Calculated properties

Q: What does DFT (PBEsol) give for a (0001) slab of Ni3Be4Si2 in R3m (spin polarization neglected)?
A: The surface energy γ is 1.67 J m⁻².

Q: What does DFT (r2SCAN) give for a (10-11) slab of Na11AgAl4F24 in R3 (remark: perhaps lowered by a distortion)?
A: The surface energy γ is 0.60 J m⁻².

Task: estimate the r2SCAN+rVV10 result for a (20-1) slab of CdZn3Se4 in P2_1.
Answer: surface energy γ 0.49 J m⁻²

Task: estimate the DFT (r2SCAN) result for a (201) slab of Ti5MoGa2H2 in P4/mmm.
Answer: surface energy γ 1.85 J m⁻²

Q: What does DFT (r2SCAN) give for a (010) slab of RhIrO4 in Cmmm?
A: The surface energy γ is 1.43 J m⁻².

Q: What does DFT (r2SCAN) give for a (100) slab of Sr2HfO4 in P4_2/ncm?
A: The surface energy γ is 1.13 J m⁻².

Q: What does DFT (r2SCAN) give for a (013) slab of Sn4GeSbI in F222?
A: The surface energy γ is 0.25 J m⁻².

Q: What does DFT (PBEsol) give for a (10-11) slab of Ti2GaN in P6_3/mmc?
A: The surface energy γ is 2.13 J m⁻².

Q: What does r2SCAN+rVV10 give for a (10-11) slab of LiY6Al3S14 in P3?
A: The surface energy γ is 0.90 J m⁻².

Task: estimate the DFT (r2SCAN) result for the (110) surface of Co3PtBe4 in P4/mmm.
Answer: surface energy γ 2.58 J m⁻²

Q: What does DFT (r2SCAN) give for a (01-11) slab of ScNb2N2H in P-3m1?
A: The surface energy γ is 2.02 J m⁻².

Task: estimate the DFT (r2SCAN) result for a (010) slab of Cu2CdSiS4 in Pc.
Answer: surface energy γ 0.37 J m⁻²